First-principles data

## MoPt in Pmma, +2.4% shear strain between [010] and [001]
PET-OMAD-S (machine-learned potential) results
remark: without LO-TO splitting
highest optical phonon frequency at Γ: 222 1/cm

## ScIr2Ga in Fm-3m
HSE12 results
remark: without LO-TO splitting
highest optical phonon frequency at Γ: 306 1/cm

## cubic Li3Sb, +1.2% shear, axes [110] and [001]
optPBE-vdW results
remark: without LO-TO splitting
highest optical phonon frequency at Γ: 337 1/cm

## Sr2Ag2SeTeF2 in P4mm
HSE06 results
remark: without LO-TO splitting
highest optical phonon frequency at Γ: 268 1/cm